Compound, Space group, System, Method, Calculated band gap E_g [eV]
GaAl4BP6, "Cm, monoclinic", uniaxial strain ε = +1% along [010], HSE, 1.83